Calculated properties

r2SCAN meta-GGA gives ordered Sn₀.₇₅Ge₀.₂₅O₂ in Immm a formation energy of -1.8 eV per atom. r2SCAN meta-GGA predicts that CrFe₂Co₄Pt₉ in P4/mmm has a volume of 14 Å³ per atom. HSE06 hybrid DFT gives BaCd₃S₄ in P3₁21 a calculated least direct gap of 2.50 eV and a calculated band gap with spin-orbit coupling of 2.48 eV. r2SCAN meta-GGA gives OsGe₂ in C2/m a density of 11.83 g/cm³, an energy above competing phases of -11 meV/atom, a cohesive energy of 5.35 eV/atom and a states at Fermi level of 0.09 per eV per atom. Measurements on it find a density of 11.9 g/cm³ (monoclinic, X-ray density). r2SCAN meta-GGA predicts that Mg4Zn5Ga4Sn2O18F2 in I-4 has a density of 5.50 g/cm³ and a cohesive energy of 4.63 eV/atom. r2SCAN meta-GGA predicts that the neutral Fe vacancy (V_Fe) in FeRh₃Zn₂ in P3̄m1 (iron-rich environment) has a formation energy of 2.6 eV. r2SCAN meta-GGA gives B₂O₂S in P6₃/mcm a net magnetic moment of 0.0 μB per atom. r2SCAN meta-GGA gives Bi24O37 in P1 a density of 8.90 g/cm³, an energy above competing phases of 18 meV/atom and a cohesive energy of 3.87 eV/atom.